Simulation summary

Task: estimate the r2SCAN on HSE06 geometries result for Nb on Hf's site next to interstitial H in monoclinic HfO2 [P21/c] (charge -1, spin 1/2, about C1 symmetry, nucleus: Hf with 7 O at 2.01 to 2.27 Å, 3.9 Å from the atom with the most spin) (remark: hardly checked against measurements for such a metal; the isotropic part lacks core polarization).
Answer: isotropic ¹⁷⁷Hf hyperfine coupling a 5.66 MHz and axial ¹⁷⁷Hf hyperfine coupling b (A∥ = a + 2b) 0.35 MHz

Q: What does TASK on r2SCAN geometries give for AlSb (space group F-43m) doped with 2.7×10²⁰ cm⁻³ Ge occupying 1.56% of the Sb sublattice (periodic array of neutral dopants, at the undoped r2SCAN+rVV10 lattice, no spin-orbit coupling) (remark: the same calculation in HSE06 missed its lab check)?
A: The computed change in the band gap (undoped host with as many holes in jellium) is 0.010 eV, the optical effective mass (undoped host with as many holes in jellium) is 0.395 m_e and the unscreened plasma energy (undoped host with as many holes in jellium) is 0.967 eV.